Calculated properties

| Compound | Case | Functional | Remark | Result |
|---|---|---|---|---|
| formation of trigonal bipyramidal [NbOBr(OH)₂(H₂O)] (singlet) from distorted octahedral [NbOBr(OH)₂(H₂O)₂] (singlet) in water | any H2O consumed or released counted as liquid water | r2SCAN-D4/SMD//B3LYP-D4 with no outer waters | not checked against measurements | standard Gibbs free energy change at 25 °C 14.4 kJ/mol |
| amorphous In-Ga oxide (In:Ga = 2:1) | O atom (bonded to 2 In and 1 Ga; 2.53 Å from the defect) at an O vacancy with one H 2.6 Å away (charge -1; as H on metal; the missing O was bonded to 3 In and 1 Ga; the metals nearest to the vacant site are In at 1.7 Å, Ga at 2.2 Å, In at 2.2 Å, Ga at 2.5 Å and Ga at 3.5 Å) | HSE06 on r2SCAN geometries | such values missed their lab check; a learned potential made the glass; metals trap two of the electrons, and in HSE06 such forms are almost never as stable as charge +1 | ¹⁷O quadrupole coupling constant (C_Q) 5.91 MHz |
| Ir(cod)Cp adsorbed on Ir(100) | cod: 1,5-cyclooctadiene | rev-vdW-DF2 | this method missed its lab check on binding energies | adsorption free energy in the harmonic approximation at 200 °C and 10 Pa -0.44 eV; adsorption free energy in the harmonic approximation at 300 °C and 10 Pa -0.17 eV; adsorption free energy in the harmonic approximation at 400 °C and 10 Pa 0.11 eV |
| HfO₂ (amorphous, surface OH: 6.7 nm⁻²) | band of the antisymmetric Hf-O stretch of O bonded to two Hf (mixed with the antisymmetric Hf-O stretch of OH bonded to two Hf; one mode per cell) at the reacting site after the step O-H* + O-HfCl3* → (O)2HfCl2* + HCl (earlier: HfCl4 binds at O-H and loses Cl as HCl), in-plane cell area of 1.2 nm² | r2SCAN+rVV10 | such values missed their lab check in r2SCAN+rVV10; one small patch, and a learned potential made the glass; the product may have lower forms | band position (harmonic approximation) 659 cm^-1 |